Task: estimate the DFT (PBEsol) result for a (101̄0) slab of SnGe in P3̄m1, No. 164 (slab thickness 3.7 Å, H-passivated).
Answer: surface energy γ relative to the bulk crystal and gas-phase H₂ 0.280 J/m²

Q: What does DFT (PBEsol) give for the (010) surface of SiGe in Cm (7.9 Å film, hydrogen-capped)?
A: The surface energy γ relative to the bulk crystal and gas-phase H₂ is 0.268 J/m².